DFT results

| Crystal | System | Functional | Remark | Result |
|---|---|---|---|---|
| vitreous AlN | one H2 molecule, at one cell's lowest site, centred 1.98 Å from the nearest atom of the undisturbed glass, closest contact H to Al 1.95 Å | PBE0-D3(BJ) on r2SCAN+rVV10 geometries | not checked against measurements; a learned potential made the glass; for the intact gas, which may also react with the glass | solution energy E_sol (gas-phase reference, negative = bound) 0.49 eV |
| SiMe3Cl adsorbed on bare monoclinic ZrO2(-111) | coverage 0.75 per nm², intact | r2SCAN+rVV10 | at best metastable, as a reacted form is lower in r2SCAN+rVV10 | surface deformation energy 0.13 eV; deformation energy of the adsorbate 0.06 eV; interaction energy of the deformed adsorbate and surface -1.03 eV; ΔEc,nl on adsorption (nonlocal dispersion term) -0.41 eV |
| gaseous PFCl2 | name: dichlorofluorophosphine | B2GP-PLYP-D3(BJ)//ωB97X-D3(BJ) | not checked against measurements | adiabatic ionization energy (AIE) 10.06 eV; adiabatic EA 1.14 eV; vertical detachment energy (VDE) of the anion 3.59 eV |
| an adlayer of atomic N on N/Ti-terminated TiN(100) | 1.07 nm² cell | rev-vdW-DF2 | the surface itself rearranges | WF at 9.3 per nm² 5.69 eV; Bader net charge per adsorbed species (mean) at 9.3/nm² -0.78 e; WF at 11.2 per nm² 5.32 eV; Bader net charge per adsorbed species (mean) at 11.2/nm² -0.83 e |
| gas-phase reaction Zn(vinyl)Cl → ZnCl + vinyl | - | PBE0-D3(BJ) | - | reactant Zn-C distance to the leaving group 1.896 angstrom; Σ(Wiberg-Mayer bond orders) to the leaving ligand 0.62; relaxed bond stiffness (inverse compliance) of the bond being cleaved 257 N/m; QTAIM charge of the leaving ligand in the reactant -0.35 e; electronic bond dissociation energy without fragment relaxation 360 kJ/mol |
| loss of one H atom from adsorbed CH2CHCHC to the Ru(10-11) surface, leaving CHCHCHC* and H* | - | RPBE//rev-vdW-DF2 | not checked against measurements | ΔEr (each adsorbed species calculated separately) -0.35 eV |
| N substituting for O at the 180° domain wall on (010) in ferroelectric orthorhombic (Pca2_1) Hf0.5Zr0.5O2 | with the tetragonal pattern reversed and the polar layers in register, which is locally Pbca, cations ordered in planes that alternate along c, at +1% biaxial strain across the polar axis, charge -1, defect at (0.25, 0.75, 0.25) of the non-polar parent's cell, 3-fold O site, one defect per 53 Å² of wall, wall moving with oxygen crossing the cation plane | PBEsol on r2SCAN+rVV10 geometries | not checked against measurements; uncorrected for its images' field, which can attract the wall | barrier to the wall stepping through the defect in the more favorable direction 0.759 eV; harder-direction activation barrier for a domain-wall step across the defect 0.814 eV; overall energy barrier for the domain wall to pass the defect, easier direction 0.817 eV; overall activation energy for the domain wall to cross the defect, harder direction 0.849 eV |
| gaseous Al(EtCp)I2 | 10 Pa in 100 Pa of N2 | unimolecular rate theory on CCSD(T)//PBE0-D3(BJ) | the same calculation in ωB97M-V missed its lab check on main-group rates; faster routes may be missing | log10 of an upper bound on the summed rates of all one-step unimolecular decomposition channels in s⁻¹ at 100 °C -13.5; log10 of an upper bound on the summed rates of all one-step unimolecular decomposition channels in s⁻¹ at 200 °C -7.8; log10 of an upper bound on the summed rates of all one-step unimolecular decomposition channels in s⁻¹ at 300 °C -4.2; log10 of an upper bound on the summed rates of all one-step unimolecular decomposition channels in s⁻¹ at 400 °C -1.6; temperature at which the upper bound on the total single-step unimolecular decomposition rate constant reaches 0.01 s⁻¹ 380 °C |